Relaxed structures from a DFT study of the reaction SiH4* → SiH3* + H* on Si-terminated tetragonal MoSi2(112) precovered with 8.1 Cl per nm²

They can include metastable forms and reference structures, such as a clean host or a free molecule. Learned potentials proposed many of the starting structures, and made any amorphous part.

A slab (Cl10Mo24Si60), relaxed in rev-vdW-DF2 with the first 48 atoms held:
94
Lattice="12.8556 0 0 -3.222 9.6417 0 0 0 25" pbc="T T F"
Si 3.178 3.18 6
Si 9.606 3.18 6
Si -0.039 6.394 6
Si 6.389 6.394 6
Si 3.172 9.608 6
Si 9.6 9.608 6
Si 5.609 2.397 6.673
Si 12.036 2.397 6.673
Si 2.392 5.611 6.673
Si 8.82 5.611 6.673
Si -0.825 8.825 6.673
Si 5.603 8.825 6.673
Mo 1.581 1.583 7.321
Mo 8.009 1.583 7.321
Mo 4.793 4.797 7.321
Mo 11.22 4.797 7.321
Mo 1.576 8.011 7.321
Mo 8.004 8.011 7.321
Si 3.982 0.769 7.968
Si 10.41 0.769 7.968
Si 0.765 3.983 7.968
Si 7.193 3.983 7.968
Si 3.977 7.197 7.968
Si 10.404 7.197 7.968
Si 3.196 3.199 8.641
Si 9.624 3.199 8.641
Si -0.02 6.413 8.641
Si 6.407 6.413 8.641
Si 3.191 9.627 8.641
Si 9.619 9.627 8.641
Mo 5.597 2.385 9.289
Mo 12.024 2.385 9.289
Mo 2.38 5.599 9.289
Mo 8.808 5.599 9.289
Mo -0.836 8.813 9.289
Mo 5.591 8.813 9.289
Si 1.57 1.571 9.937
Si 7.997 1.571 9.937
Si 4.781 4.785 9.937
Si 11.209 4.785 9.937
Si 1.564 7.999 9.937
Si 7.992 7.999 9.937
Si 4 0.787 10.609
Si 10.428 0.787 10.609
Si 0.784 4.001 10.609
Si 7.212 4.001 10.609
Si 3.995 7.215 10.609
Si 10.423 7.215 10.609
Mo 3.184 9.622 11.23
Mo 9.621 9.617 11.239
Mo 3.193 3.177 11.283
Mo 9.611 3.186 11.271
Mo -0.017 6.414 11.261
Mo 6.399 6.393 11.256
Si 11.995 2.429 11.869
Si 5.55 2.454 11.891
Si 2.409 5.614 11.88
Si 8.788 5.618 11.893
Si -0.851 8.81 11.884
Si 5.575 8.787 11.908
Si 1.741 1.516 12.528
Si 8.203 1.494 12.549
Si 1.608 8.04 12.56
Si 8.026 8.038 12.574
Si -1.607 4.834 12.761
Si 4.848 4.861 12.755
Mo 0.79 4.006 13.106
Mo 10.407 7.244 13.135
Mo 4.044 0.702 13.229
Mo 10.503 0.72 13.177
Mo 7.235 4.027 13.224
Mo 3.975 7.233 13.175
Si 3.109 3.484 13.835
Si 9.568 3.49 13.803
Si -0.014 6.347 13.831
Si 6.384 1.526 13.929
Si -0.049 1.835 14.066
Si 6.258 6.212 14.378
Si 5.843 8.628 14.443
Si 9.316 9.155 14.439
Si 8.796 5.854 14.533
Si -0.702 8.633 14.472
Si 2.327 5.744 14.556
Si 2.783 8.944 14.565
Cl 3.521 2.03 15.394
Cl 10.18 2.138 15.361
Cl 6.684 2.973 15.522
Cl 5.635 5.772 16.358
Cl -0.78 8.635 16.55
Cl 8.877 9.014 16.483
Cl 5.616 9.085 16.464
Cl 2.158 5.434 16.618
Cl 9.122 5.454 16.563
Cl 2.422 8.947 16.607
